Formula & Symmetry & Theory & Effective valence band density of states (300 K) [per cm³] & Energy separation to the next valence band of the same spin [eV] & Magnitude of the VBM offset between spin channels [eV] \\
\hline
NaAgMoBr$_{6}$ & P$\bar{3}$1c & r2SCAN+U+rVV10 & 1.7e+20 & 0.00 & 0.13 \\
TiMoTe$_{3}$F & P3m1 & r2SCAN+rVV10 & 7e+19 & 0.00 & 0.11 \\
Cu$_{3}$FeCmTi$_{3}$O$_{12}$ & R$\bar{3}$ & r2SCAN+U & 4.4e+19 & 0.00 & 0.32 \\
In$_{3}$VO$_{6}$ & R$\bar{3}$ & r2SCAN+U & 2e+20 & 0.08 & 2.09 \\